{"formula": "InAu2Sb", "sg": "P-6m2", "xc": "DFT (r2SCAN)", "volume per atom [Å³ per atom]": 22.9}
{"formula": "Ga2PSb", "sg": "P3m1", "xc": "DFT-PBEsol", "volume per atom [Å³ per atom]": 24.2}
{"formula": "tetragonal ZrTiPt2Pd4", "sg": "No. 123", "xc": "HISS", "volume per atom [Å³ per atom]": 15.3}
{"formula": "monoclinic PtTa2Te6", "sg": "No. 12", "xc": "r2SCAN+rVV10", "volume per atom [Å³ per atom]": 27.5}
{"formula": "WMo4Si3", "sg": "I4/mcm", "xc": "PET-OMat-S (machine-learned potential)", "volume per atom [Å³ per atom]": 14.5}
{"formula": "TaSi3Ge4", "sg": "P-43m", "xc": "PET-OMat-S (machine-learned potential)", "volume per atom [Å³ per atom]": 23.3}
{"formula": "monoclinic OsHBr2Cl4", "sg": "No. 12", "xc": "HSE06+D3", "volume per atom [Å³ per atom]": 27.1}
{"formula": "orthorhombic HfVO4", "sg": "No. 47", "xc": "DFT (r2SCAN)", "volume per atom [Å³ per atom]": 11.3}